First-principles data

SnPb3S8 (space group P422); GGA-PBEsol (remark: doubtful: the cell and its end members may not have kept one structure); E_mix (ref. PbS2 and SnS2, both I4/mcm): 0.719 meV per atom